Calculated properties

compound  case  functional  remark  magnitude of the in-plane cation off-centering relative to the anions at the slab center [Å]  absolute out-of-plane polar displacement of the cations with respect to the anions at mid-film [Å]
freestanding (1̄01)-oriented monoclinic Hf₀.₅Zr₀.₅O₂ (P21/c) thin film with a thickness of 8 cation layers  Hf and Zr on alternate atomic planes, top and bottom surfaces each with 3 O exchanged for 3 NH per 35 Å² cell  r2SCAN+rVV10  not checked against measurements  0.059  0.000